Computed values

Task: estimate the optB86b-vdW result for Si substituting for Ga in a sheet of Mn2Ga2Se5 (25% Si) (remark: not the ground state).
Answer: electronic DOS in a window of about ±0.4 eV centered on the Fermi energy 0.321 states/eV per atom, degree of spin polarisation around E_F -12.52 %, cell spin magnetic moment 19.14 μB and maximum local spin moment 4.241 μB

Task: estimate the HSE06 hybrid DFT result for CoRu3GeSi3 [R3, #146].
Answer: electronic DOS in a window of about ±0.4 eV centered on the Fermi energy 0.292 states/eV per atom, degree of spin polarisation around E_F 65.71 % and maximum local spin moment 1.478 μB

Task: estimate the DFT (PBEsol) result for GaAl2N3(10-10) surface [P31m, #157] (9.4 Å film).
Answer: ionization potential 5.9 eV

Task: estimate the rMS-RPBEl result for Au3Cu3Ga(10-10) surface [P63/m, #176] (12.5 Å film) (remark: doubtful: it includes the strain energy of another functional's geometry).
Answer: surface energy σ 1.0 J m⁻²

Q: What does DFT-LDA give for Sc5Pt4Sn [P4/mmm, #123]?
A: The electronic DOS in a window of about ±0.2 eV centered on the Fermi energy is 0.662 states/eV per atom.

Q: What does r²SCAN+rVV10 give for ZrNiGe(0 0 1) surface [Pnma, #62] (14.6 Å film)?
A: The electronic DOS in a window of about ±0.2 eV centered on the Fermi energy is 0.513 states/eV per atom.

Q: What does DFT-LDA give for La4InGa2(10-11) surface [R-3m, #166] (13.4 Å film) (remark: doubtful: it includes the strain energy of another functional's geometry)?
A: The surface energy σ is 1.0 J m⁻².

Q: What does DFT-LDA give for V(Ru)^{×} in Ta2W2Ru [I4/mmm, #139] (25-atom cell, from the pure elements) (remark: doubtful: it includes the strain energy of another functional's geometry)?
A: The E_f is 2.8 eV.

Task: estimate the DFT (PBEsol) result for a neutral Ti-on-Nb antisite (site 1 of 2) in Ta3Nb2TiC6 [P1] (24-atom cell, from the pure elements) (remark: doubtful: it relaxed to a cell whose proportions differ from the given one's by over 8%).
Answer: E_f -0.8 eV

Task: estimate the OFR2 result for BaPdAgZn(11-20) surface [R3m, #160] (6.7 Å film).
Answer: electronic DOS in a window of about ±0.2 eV centered on the Fermi energy 0.374 states/eV per atom

Q: What does DFT (PBEsol) give for MgRh4Zn2Ge [P4/mmm, #123]?
A: The electronic DOS in a window of about ±0.4 eV centered on the Fermi energy is 0.334 states/eV per atom.

Task: estimate the r²SCAN+rVV10 result for a sheet of rhombohedral CrCl3 [R-3] (2 layers).
Answer: ionization potential 7.4 eV

Task: estimate the r2SCAN meta-GGA result for Sc(Y) in La5Y3Sb8 [R-3m, #166] (1 in 6).
Answer: substitutional energy 0.8 eV

Task: estimate the HSE06 hybrid DFT result for V(Nb)^{×} in Ti2NbSn [Fm-3m, #225] (32-atom cell).
Answer: electronic DOS in a window of about ±0.4 eV centered on the Fermi energy 0.580 states/eV per atom

Q: What does HSE06 hybrid DFT give for V(Ga)^{×} (10-fold site) in SrAg3Ga9 [P-1, #2] (26-atom cell)?
A: The electronic DOS in a window of about ±0.4 eV centered on the Fermi energy is 0.275 states/eV per atom.

Task: estimate the HSEsol result for V(Cu)^{×} in AuCu [Pmma, #51] (32-atom cell).
Answer: electronic DOS in a window of about ±0.4 eV centered on the Fermi energy 0.214 states/eV per atom